Calculations on the (101) surface of VWAsP (Pmn21) with PET-MAD, on structures that it relaxed and DFT didn't (remark: on the As side of (101), O next to V and W, H to As) yield a co-adsorption energy of neighbouring H2O fragments from a machine-learning interatomic potential at its own optimised geometries of -0.99 eV.

With PET-MAD, on structures that it relaxed and DFT didn't, we obtain for Ta3Zn3C(111) (Fd-3m) (remark: on the Zn side of (111), O next to Ta and Zn, H to Ta) a co-adsorption energy of neighbouring H2O fragments from a machine-learning interatomic potential at its own optimised geometries of -2.90 eV.

Calculations on rock-salt titanium(III) nitride(100) with PET-MAD, on structures that it relaxed and DFT didn't (remark: on (100), O next to Ti, H to N) yield a co-adsorption energy of neighbouring H2O fragments from a machine-learning interatomic potential at its own optimised geometries of -0.23 eV.

With PET-MAD, on structures that it relaxed and DFT didn't, we obtain for ZrTa2C3(10-12) (P-3m1) (remark: on (10−12), O next to Zr, H to C) a co-adsorption energy of neighbouring H2O fragments from a machine-learning interatomic potential at its own optimised geometries of -1.24 eV.